Calculated properties

Pb₂MgS₂Se [I4/mmm] was studied in PET-MAD-S 1.6 (machine-learned potential), where its volume equals 25.0 Å³/atom. Within vdW-DF3-opt1, BVO4 [I-4] is found to have a volume of 13.6 Å³/atom. Within PBEsol, Pd₆AgAu₃Sn₂ [Cm] is found to have a volume of 16.2 Å³/atom. Within PBEsol, B2AsN [P-4m2] (at 2 GPa) is found to have a volume of 9.3 Å³/atom.